r²SCAN run on La5CoSi2 (space group Pbam) finished: interband imaginary permittivity ε″ at 3 eV = 13, interband imaginary permittivity ε″ at 5 eV = 7.6